Calculated properties

rev-vdW-DF2 gives the band of the rock of CH3 bonded to Ru (2 modes per cell) at the reacting site after the step Pt(MeCp)Me3 → Pt(MeCp)Me2* + Me* on Ru(0001) with hcp-site O at one-quarter-monolayer coverage in a (2×2) arrangement (computational cell 1.0 nm² in area) (remark: such values missed their lab check in r2SCAN+rVV10; the product may have lower forms) a harmonic wavenumber (intensity-weighted mean) of 674 cm-1. GGA-PBEsol gives the band of the Si-O stretch of OH bonded to Hf and Si (one mode per cell) at the reacting site after the step O-H* + HfI4 → O-HfI3* + HI on OH-terminated α-cristobalite SiO2(101) with 4.9 single Si-OH groups per nm² (computational cell 1.6 nm² in area) (remark: such values missed their lab check in r2SCAN+rVV10; the product may have lower forms; less sure, as it couples to atoms that were held) a harmonic wavenumber of 796 cm-1. r2SCAN+rVV10 gives the band of the skeletal bend at N bonded to Al, two C and Hf (mixed with the Hf-N stretch of N bonded to Al, two C and Hf; Al-N stretch of N bonded to Al, two C and Hf; the lower in wavenumber of 2 such; one mode per cell) at the reacting site after the step Hf(NMe2)4 → Hf(NMe2)3* + NMe2* on clean Al(111) (computational cell 1.1 nm² in area) (remark: such values missed their lab check in r2SCAN+rVV10; the product may have lower forms) a harmonic wavenumber of 428 cm-1 and a harmonic wavenumber with D in place of H of 391 cm-1. r2SCAN+rVV10 gives the band of the Ti-Cl stretch of Cl bonded to Ti (one mode per cell) at the reacting site before the step TiCl3* → TiCl2* + Cl* (earlier: TiCl4 dissociates at its bond to Cl) on clean Rh(111) (computational cell 1.0 nm² in area) (remark: such values missed their lab check in r2SCAN+rVV10) a harmonic wavenumber of 439 cm-1. rev-vdW-DF2 predicts that the band of the Al-C stretch of CH3 bonded to Al (mixed with the skeletal bend at Al bonded to two C and two O; rock of CH3 bonded to Al; one mode per cell) at the reacting site after the step O-H* + AlMe3 → O-AlMe2* + CH4 on hydroxylated m-HfO2(-111) (2.3 terminal OH and 2.3 μ-OH per nm²) (computational cell 1.3 nm² in area) (remark: such values missed their lab check in r2SCAN+rVV10; the product may have lower forms) has a harmonic wavenumber of 657 cm-1. rev-vdW-DF2 gives the band of the rock of NH2 bonded to Si (3 modes per cell) at the reacting site before the step N-H* + Si(nPr)(OMe)3 → N-Si(nPr)(OMe)2* + MeOH on β-Si3N4(0001) functionalized with NH2 at 6.0/nm² and NH at 6.0/nm² (computational cell 1.5 nm² in area) (remark: such values missed their lab check in r2SCAN+rVV10) a harmonic wavenumber (intensity-weighted mean) of 862 cm-1. GGA-PBEsol gives the band of the Si-Si stretch of Si bonded to three C and Si (mixed with the motion of the slab's own bonds; one mode per cell) at the reacting site after the step SiMe3(NMe2) → SiMe3* + NMe2* on clean Si(100)-p(2×2) with buckled dimers (computational cell 1.2 nm² in area) (remark: the product may have lower forms) a harmonic wavenumber of 443 cm-1. RPBE at r2SCAN's lattice gives an interstitial H atom adjacent to a C-on-As substitution (H_i–C_As) in cubic boron arsenide (charge 0, C3v symmetry, local vibrational mode: the highest of 9, mainly a stretch of C-H) (remark: rough, as the stretch pulls hard on its neighbours) a harmonic wavenumber (64-site cell, one k-point) of 1881 cm-1.